Simulation summary

crystal  theory  energy relative to the starting structure [eV]
Si: silicon with 1 Al, 1 Si and 1 H added, in charge state +2, structure 360b6c  r2SCAN  0.45